When FeSeF7 (#4) is calculated with r2SCAN+U+rVV10, the energy of formation is -2.15 eV/atom.